Simulation summary

- monoclinic Ag₂NiCr₂Se₆ [C2/m, monoclinic], V_Se× (site 2 of 2), 33-atom cell, chemical potentials of the pure elements: r²SCAN formation energy 1.83 eV
- hexagonal Ta₂WN₃ [P6̄m2, hexagonal], V_N× (next to 3 Ta and 3 W), 24-atom cell, chemical potentials of the pure elements: HSE (remark: doubtful: it includes the strain energy of another functional's geometry) formation energy 1.68 eV
- tetragonal Mg₂HfIn [P4/mmm, tetragonal], In_Mg×, 32-atom cell, chemical potentials of the pure elements: r2SCAN+D3(BJ) (remark: doubtful: it includes the strain energy of another functional's geometry) formation energy -0.53 eV
- orthorhombic ordered Ta₀.₂₅Nb₀.₇₅N [Amm2, orthorhombic], V_N× (next to 4 Nb and 2 Ta), 24-atom cell, chemical potentials of the pure elements: GGA-PBEsol formation energy 4.76 eV
- monoclinic K₂ZnTe₂ [C2/c, monoclinic], Te_Zn×, 30-atom cell, chemical potentials of the pure elements: BLYP (remark: doubtful: it includes the strain energy of another functional's geometry) formation energy 2.41 eV
- cubic MgPtSn [F4̄3m, cubic], Mgᵢ×, 24-atom cell, chemical potentials of the pure elements: GGA-PBEsol formation energy -0.27 eV
- hexagonal LaRh₂Zn₃ [P6/mmm, hexagonal], V_Rh×, 36-atom cell, chemical potentials of the pure elements: MACE-MPA-0 (machine-learned potential) formation energy 1.31 eV
- monoclinic VSbO₅ [C2/c, monoclinic], Sb_V×, 28-atom cell, chemical potentials of the pure elements: DFT-LDA (remark: doubtful: it includes the strain energy of another functional's geometry) formation energy 5.54 eV
- Sn₂PtS₄Se₂, V_S× (site 2 of 4) in a sheet, 27-atom cell, chemical potentials of the pure elements: rev-vdW-DF2 (remark: doubtful: it includes the strain energy of another functional's geometry) formation energy 2.11 eV
- orthorhombic ordered K₀.₅Li₀.₅CuCl₂ [I222, orthorhombic], Li_Cu×, 32-atom cell, chemical potentials of the pure elements: r²SCAN formation energy -2.47 eV
- monoclinic HfWO₅ [Pm, monoclinic], V_W× (site 2 of 2), 28-atom cell, chemical potentials of the pure elements: BEEF-vdW (remark: doubtful: it includes the strain energy of another functional's geometry) formation energy 14.90 eV
- trigonal Hf₂TaSSe₅ [P3m1, trigonal], S_Se× (site 5 of 5), 36-atom cell, chemical potentials of the pure elements: rVV10 formation energy -0.68 eV
- monoclinic BiSb₂GaTe₆ [Cm, monoclinic], V_Te× (site 5 of 6), 30-atom cell, chemical potentials of the pure elements: rVV10 formation energy 1.21 eV
- tetragonal HfPd₂In [P4/mmm, tetragonal], In_Pd×, 32-atom cell, chemical potentials of the pure elements: GGA-PBEsol formation energy 1.52 eV
- Ni2Se3S, neutral S vacancy in a sheet, 36-atom cell, from the pure elements: PET-OMat-S (machine-learned potential) formation energy 0.69 eV
- rhombohedral NbV₂C₂ [R3̄m, rhombohedral], v_C×, 35-atom cell, chemical potentials of the pure elements: r2SCAN+SOC (remark: doubtful: it includes the strain energy of another functional's geometry) formation energy 1.67 eV
- tetragonal FePt₂Ga [I4/mmm, tetragonal], Ga_Pt×, 32-atom cell, chemical potentials of the pure elements: GGA-PBEsol formation energy 0.95 eV
- monoclinic TaNbMoAl₉ [Cm, monoclinic], V_Al× (next to 8 Al, 2 Nb and 2 Ta), 36-atom cell, chemical potentials of the pure elements: r²SCAN formation energy 1.64 eV
- orthorhombic Zr₂TiSiO₈ [Cmm2, orthorhombic], V_Ti×, 48-atom cell, chemical potentials of the pure elements: r2SCAN+D3(BJ) formation energy 15.28 eV
- monoclinic CdZn₆S₇ [C2, monoclinic], Cuᵢ×, 28-atom cell, chemical potentials of the pure elements: r2SCAN+D3(BJ)-ATM (remark: doubtful: it includes the strain energy of another functional's geometry) formation energy 3.10 eV
- orthorhombic Ti₂Si₃C₅ [Imm2, orthorhombic], V_C× (next to 1 Si and 3 Ti), 50-atom cell, chemical potentials of the pure elements: r²SCAN formation energy 2.23 eV
- tetragonal ordered Ge₀.₈Si₀.₂ [I4₁/amd, tetragonal], Ge_Si×, in the silicon-rich limit, using a cell of 50 atoms: MACE-MPA-0 (machine-learned potential) formation energy -0.04 eV
- ordered GaTe₀.₅Se₀.₅, V_Te× in a sheet, 32-atom cell, chemical potentials of the pure elements: PET-OMat-S (machine-learned potential) formation energy 2.14 eV
- tetragonal MnPd₁₄Ga [P4/mmm, tetragonal], Hᵢ×, 32-atom cell, chemical potentials of the pure elements: r2SCAN+rVV10 (remark: doubtful: it includes the strain energy of another functional's geometry) formation energy -0.17 eV
- orthorhombic Ca₂VO₃ [Immm, orthorhombic], v_V×, 36-atom cell, chemical potentials of the pure elements: r²SCAN formation energy 1.00 eV
- In3Ga4Sb7 [P1], neutral Sb vacancy (site 7 of 7), 28-atom cell, from the pure elements: r²SCAN (remark: doubtful: it includes the strain energy of another functional's geometry) formation energy 2.77 eV
- rhombohedral Sn₃Ge₁₁ [R3m, rhombohedral], V_Ge× (site 7 of 11), in the germanium-rich limit, using a cell of 42 atoms: HSE (remark: doubtful: it includes the strain energy of another functional's geometry) formation energy 1.68 eV
- tetragonal lithium strontium orthosilicate (Li₂SrSiO₄) [I4̄2m, tetragonal], Oᵢ×, 32-atom cell, chemical potentials of the pure elements: HSE (remark: doubtful: it includes the strain energy of another functional's geometry) formation energy 1.75 eV
- triclinic CaBiBS₄ [P1̄, triclinic], V_S× (site 1 of 3), 28-atom cell, chemical potentials of the pure elements: r2SCAN+D3(BJ) formation energy 3.48 eV
- monoclinic Sr₃Pd₈Au [C2/m, monoclinic], Sr_Pd× (7-fold site), 36-atom cell, chemical potentials of the pure elements: HSE (remark: doubtful: it includes the strain energy of another functional's geometry) formation energy 0.73 eV
- trigonal HfPt₄Se₁₀ [P3̄m1, trigonal], Hf_Pt× (site 1 of 2), 45-atom cell, chemical potentials of the pure elements: MACE-MPA-0 (machine-learned potential) (remark: doubtful: it includes the strain energy of another functional's geometry) formation energy -1.80 eV
- rhombohedral Au₄AlP₁₀ [R3m, rhombohedral], V_Au× (4-fold site), 30-atom cell, chemical potentials of the pure elements: PET-OMAD-S (machine-learned potential) formation energy 1.11 eV